1. In3Ge2 (R-3m): r2SCAN+rVV10 density of states within about 0.2 eV of the Fermi level 0.467 states/eV per atom
2. TiTaSi2 (Pmm2): PBE density of states within about 0.2 eV of the Fermi level 0.550 states/eV per atom
3. PdNiGeSi (Pm): LDA density of states within about 0.2 eV of the Fermi level 0.256 states/eV per atom
4. WGeSi (I4mm), -0.75% biaxial strain in the (001) plane: LAK density of states within about 0.2 eV of the Fermi level 0.085 states/eV per atom, energy relative to the unstrained cell 2.538 meV/atom, mean in-plane stress, positive in tension -3.710 GPa
5. Nb2VN3 (P-6m2): r²SCAN density of states within about 0.2 eV of the Fermi level 0.115 states/eV per atom
6. Mo (Im-3m): revPBE density of states within about 0.2 eV of the Fermi level 0.634 states/eV per atom, mean Fermi velocity 7.704 10⁵ m/s, shear modulus (Hill average) 117.0 GPa, Young's modulus (Hill average) 303.7 GPa, elastic constant C11 446.3 GPa, elastic constant C12 152.9 GPa; vs lab value: shear modulus 120 GPa (polycrystal, arc-cast), Young's modulus 324 GPa (wire), C11 440.8 GPa (single crystal, 298 K, adiabatic), C12 176 GPa (bcc)
7. β-NiAs2: PBE density of states within about 0.2 eV of the Fermi level 0.400 states/eV per atom
8. CdCrSe2 (R3m), -2% [11-20] uniaxial strain: PBE density of states within about 0.2 eV of the Fermi level 0.490 states/eV per atom, mean Fermi velocity 3.094 10⁵ m/s, spin polarisation near the Fermi level 100 %, largest spin moment on one atom 3.960 μB